DFT results

compound  space group  case  functional  remark  result
gas-phase negative ion formation via e⁻ + WHF2 → WF2 + H⁻  -  -  ωB97M-V//ωB97X-D3(BJ)  not checked against measurements; a ground state's spin is unsure  0 K thermochemical threshold energy 1.64 eV
amorphous phase of InGaZnO4 (3 K/ps quench)  -  O atom (bonded to 2 Ga and 1 Zn; 2.75 Å from the defect) at an O vacancy holding two H (charge +2; as one H on metal and a hydroxyl; the missing O was bonded to 1 In, 1 Ga and 2 Zn; nearest metals Ga at 1.9 Å, Zn at 2.1 Å, Zn at 2.5 Å, In at 2.6 Å and Ga at 3.5 Å)  r2SCAN  not checked against measurements; a learned potential made the glass; includes a lasting rearrangement of the glass; without the cell's charged background, about 0.2 eV higher per unit of positive charge; with the core hole its sign may differ  initial-state O 1s core-level binding energy shift relative to the O average in the defect-free film -0.21 eV; O 1s binding energy shift without final-state effects, relative to the same atom in the absence of the defect -0.07 eV
amorphous In-Ga-Zn oxide (In:Ga:Zn = 1:3:2)  -  O atom (bonded to 2 Ga and 1 Zn; 3.89 Å from the defect) at an O vacancy holding one H (charge +1; as H on metal; the missing O was bonded to 2 Ga and 1 Zn; nearest metals Ga at 2.0 Å, Ga at 2.0 Å, Zn at 2.9 Å, Ga at 3.2 Å and Ga at 3.3 Å)  r2SCAN  not checked against measurements; a learned potential made the glass; without the cell's charged background, about 0.2 eV higher per unit of positive charge; with the core hole its sign may differ  initial-state O 1s core-level binding energy shift relative to the O average in the defect-free film -0.27 eV; O 1s binding energy shift without final-state effects, relative to the same atom in the absence of the defect 0.01 eV
CuAl2  I4/mcm  interstitial Cu  PBEsol  the same calculation in r2SCAN missed its lab check on diffusion in compounds  migration barrier in the basal plane 1.24 eV; activation energy for diffusion in the basal plane (formation + migration), stoichiometric crystal at 300 °C 2.46 eV; migration energy E_m (∥ c) 0.65 eV; E_a of diffusion along [001], formation energy included, stoichiometric material at 300 °C 1.86 eV
pristine Mo(110)  -  reaction MoCl5 → MoCl4* + Cl* at a full inhibitor layer of acetylacetone (enol) (bound by Hacac → C5H7O2* + ½ H2; 3.3 per nm²), supercell area of 1.54 nm²  r2SCAN+rVV10  not checked against measurements; a product has no bond to the surface, and might desorb  reaction energy from the separated reactants to the adsorbed products -1.54 eV
gaseous Al(CH3CH(CH2)CH3)I2  -  -  PBE0-D3(BJ)  -  electric dipole moment 2.19 D; HOMO energy level -7.56 eV; calculated E_LUMO − E_HOMO 6.17 eV; zero-point vibrational energy 323.4 kJ/mol; S°(298 K) 455 J/(mol K)
Al  Fm-3m, #225  (111) cleavage through a layer of interstitial O, O areal density 3.63 nm⁻², i.e. 1 per 4 in-plane primitive cells, uncharged cell, interlayer spacing 2.30 Å at the cut  RPBE on rescaled r2SCAN geometries  not checked against measurements  rigid ΔW_sep per O atom (doped minus pure crystal) -0.94 eV; peak cohesive stress in unrelaxed cleavage, approximated by the stress at r2SCAN's peak-stress opening 8.33 GPa; relative shift of the maximum traction from the pure-crystal value, estimated at the opening of maximum traction in r2SCAN -22.9 %
SiH(OH)2–GeH3 + H2O (aqueous Si–Ge cleavage, SiGe cluster model)  -  microsolvated by 3 additional waters, in pure water, associative channel  ωB97M-V/SMD//B3LYP-D4  this method missed its lab check; a lower path may exist; ωB97M-V's barriers for Ge and SiGe are far above those from measured etch rates  effective activation Gibbs energy at 25 °C (maximum rise above the lowest preceding minimum, reactants included) 74.4 kJ/mol; common logarithm of the transition-state theory (TST) rate per bond per second in pure water at 25 °C -0.2
CH3CH(a) → CH3C(a) + H(a) on Al3Sc(111)-Al/Sc  -  -  rev-vdW-DF2  this method missed its lab check  intrinsic activation energy of the surface step, from the adsorbed reactant 1.28 eV
amorphous SiO2 with a methylated surface, used as a model of SiOCH, having 2.8 Si-CH3 and 1.4 OH per square nanometer  -  bis(acetylacetonato)dicarbonylruthenium adsorbed, in-plane cell area 1.45 nm², pressure of the gas 10 Pa  transition-state theory on HSE06-D3(BJ)//r2SCAN+rVV10  not checked against measurements; one patch of a glass that a learned potential made; the slab may have a lower form  log10 of the equilibrium fractional coverage by the intact molecule at 250 °C, ignoring reactions -5.3
the gas-phase dissociative ionization e⁻ + WCl3Br → WCl2Br⁺ + Cl + 2 e⁻  -  -  CCSD(T)//ωB97X-D3(BJ)  not checked against measurements; a ground state's spin is unsure  0 K thermochemical threshold energy 11.91 eV
zinc blende Ge0.5Si0.5  F-43m, #216  zinc at an interstitial site  DD-RSH-CAM  -  shortest Zn–Si separation, defect charge +2 2.50 Å; shortest Zn–Si separation, defect charge +1 2.49 Å; shortest Zn–Si separation, defect charge 0 2.47 Å